V_C near the SiO2/4H-SiC(11-20) interface, on the 4H-SiC side, 0.7 Å from interface 1, site with 4 Si nearest neighbors by TASK (remark: one site in one model; includes a wider rearrangement of the stack; the same calculation in HSE06 missed its lab check) → defect level (-1/-2) above E_V of 4H-SiC 2.79 eV